Computed values

1. bare (110)-oriented Mo, band of the rock of CH3 bonded to Al (mixed with the rock of CH3 bonded to Al and Mo; the higher in wavenumber of 2 such; one mode per cell) at the reacting site after the step AlMe3 → AlMe2* + Me*, 1.1 nm² cell: DFT-PBEsol (remark: not checked against measurements; the product may have lower forms) infrared intensity (per cell, field normal to the surface) 11 km/mol